First-principles data

1. B1 Ca3 N3 (space group P4/mmm), (110) facet, 12.6 Å thick film: PBE0@PBE electron affinity 1.5 eV